DFT results

According to PET-OMat-S (machine-learned potential), YPd2AgGa2 (P-3m1, No. 164) has a formation energy from the elements of -0.6 eV atom⁻¹. According to r2SCAN+rVV10, PtO2F2 (P-1, No. 2) has a formation energy from the elements of -0.8 eV atom⁻¹. At the LAK level, Rb3AgI2 (Immm) (remark: doubtful: it includes the strain energy of another functional's geometry) shows a formation energy from the elements of -1.2 eV atom⁻¹. According to DFT-HSE06, NbMo5PtIr (Pmm2, No. 25) (remark: doubtful: it includes the strain energy of another functional's geometry) has a formation energy from the elements of -0.1 eV atom⁻¹. According to DFT-PBEsol, Hg5S3SeTe (R3m) has a formation energy from the elements of -0.2 eV atom⁻¹. At the optB88-vdW level, K3NaN4I2 (Cm, No. 8) shows a formation energy from the elements of -0.8 eV atom⁻¹. At the MACE-MPA-0 (machine-learned potential) level, TiNi2Ge (P63/mmc, No. 194) shows a formation energy from the elements of -0.6 eV atom⁻¹. According to DFT-r2SCAN, Ti3MoRh2 (P4/mmm) has a formation energy from the elements of -0.7 eV atom⁻¹. According to DFT-HSE06, SrSc2S4 (I422) (remark: doubtful: it includes the strain energy of another functional's geometry) has a formation energy from the elements of -2.0 eV atom⁻¹. According to PET-MAD-S 1.6 (machine-learned potential), Na2AuBr (Fm-3m, No. 225) has a formation energy from the elements of -0.9 eV atom⁻¹. At the DFT-r2SCAN level, Mn2GeSe4 (Cmmm, No. 65) (remark: not the ground state) shows a formation energy from the elements of -0.6 eV atom⁻¹. According to DFT-r2SCAN, Ta2InC (P63/mmc) has a formation energy from the elements of -0.5 eV atom⁻¹.